Calculated properties

We ran PBE0-D3(BJ) on the gas-phase reaction ScCp2(SiH3) → ScCp2 + SiH3 and found that its Sc-Si internuclear distance to the outgoing ligand in the undissociated reactant is 2.734 Å, its summed Wiberg-Mayer bond order to the departing ligand is 0.73, its relaxed force constant of the breaking bond is 91 N/m, its Σq_Bader over the atoms of the leaving ligand, reactant state is -0.60 e and its bond snapping energy (electronic, unrelaxed fragments) is 273 kJ mol⁻¹.